ordered WSe$_{1.25}$Te$_{0.75}$ (#156), (0001) biaxial strain, ε = -2.4%; PBE+D3(BJ); strain along the (0001) plane normal: 1.004 %
CsCl-type LuHg (Pm-3m); GGA-PBEsol; electronic density of states near the Fermi level (within about 0.2 eV): 0.686 states/eV per atom; avg. Fermi velocity v$_F$: 5.370 10⁵ m/s
In$_2$NP (#156), under an applied pressure of 3 GPa; GGA-PBE; unit cell dimension a: 3.822 angstrom; cell parameter along the c axis: 6.377 angstrom; crystallographic density D$_x$: 5.654 g/cm^3; mean nearest-neighbor separation: 2.269 angstrom; shortest center-to-vertex distance in the P coordination polyhedron: 2.459 angstrom; distance from phosphorus to the furthest atom in its first coordination sphere: 2.545 angstrom
SiTa$_2$Zn (#47), lattice parameters set to Ta$_2$ZnGe values; GGA-PBE (remark: doubtful); avg. Fermi velocity v$_F$: 5.335 10⁵ m/s
GeN$_4$SiZn$_2$ (#7), (001) biaxial strain, ε = +0.75%; PBE+D3; hole effective mass m$_h$* harmonically averaged over directions: 1.071 m_0
BaPPt (#198), ε_[111] = +1.5%, uniaxial; PET-OMAD-S (machine-learned potential); ΔE vs. the undeformed cell: 1.578 meV atom⁻¹; uniaxial stress (tension positive): 1.474 GPa
Al$_5$N$_6$Y (#10); GGA-PBEsol; hole effective mass m$_h$* harmonically averaged over directions: 0.515 m_0
B2 RhAl (Pm-3m); MS2; Debye temperature derived from elastic moduli: 506.3 K
Co$_7$Ge$_6$Hf$_4$ (#229), under an applied pressure of 7.5 GPa; GGA-PBE (remark: doubtful: the average over energy may be far from the value at the Fermi level itself, and can even change the other way); electronic density of states near the Fermi level (within about 0.4 eV): 0.413 states/eV per atom
ilmenite-type ZnGeO3 (R-3); PET-MAD-S 1.6 (machine-learned potential); atomic volume: 10 Å3/atom
ordered Zr$_{0.5}$Ti$_{0.5}$H (#47), (010) biaxial strain, ε$_∥$ = +2%, ε$_⊥$ = 0; PET-OMAD-S (machine-learned potential); ΔE vs. the undeformed cell: 6.686 meV atom⁻¹; average in-plane stress (tensile positive): 4.652 GPa
chalcopyrite-type N$_2$NaP, (001) biaxial strain, ε = -1.6%; GW (G₀W₀@PBEsol); computed band-gap energy: 6.5 eV
C$_2$HfTa (#8), (001) biaxial strain, ε = -2%; r²SCAN; atomic volume: 11 Å3/atom
CNNb$_2$ (#123), ε_[100] = +3%, uniaxial; PET-OMat-S (machine-learned potential); atomic volume: 11 Å3/atom
AsGePZn (#160); WC (remark: doubtful: it includes the strain energy of another functional's geometry); ΔH$_f$: -0.1 eV per atom
SnSi3Ge4 (P-43m); GFN1-xTB (tight binding); lowest zone-center optical phonon frequency (negative if imaginary): 50.77 cm⁻¹